Computed values

Within MS2, CuAl6 [R-3] is found to have a DOS within ~0.4 eV of EF of 0.391 states/eV per atom.
C11b Cr2Al [I4/mmm] was studied in HSE03 (remark: doubtful: the average over energy may be far from the value at the Fermi level itself, and can even change the other way), where its DOS within ~0.4 eV of EF equals 0.519 states/eV per atom.
Experiment gives CePdSb (phase not stated) an ordered moment of 0.9 μB (for Ce, low temperature). CePdSb [P63/mmc] was studied in SCAN+rVV10, where its DOS within ~0.4 eV of EF equals 0.775 states/eV per atom, its spin polarization near the Fermi level equals 69.17 % and its largest single-site spin moment (m_max) equals 0.971 Bohr magnetons.
Within PBEsol, Ca4LaY3Te7S [P1] (two dopants in close proximity) is found to have a DOS within ~0.4 eV of EF of 0.412 states/eV per atom and a pairwise interaction energy ΔE_int (positive = repulsive) of -0.119 eV.